DFT results

Formula & System & Functional & Remark & Ca Bader charge, initial configuration of migration [e] & net spin moment at the start of migration [μB] & Shortest interatomic distance to Ca in the initial state of migration [Å] & Glass strain energy at the initial minimum of the migration path [eV] \\
\hline
an extra Ca atom in amorphous ZrO2 & charge +2, mean over cells & DFT-r2SCAN & a learned potential made the glass & 1.56 & 0.0 & 2.20 & 1.66 \\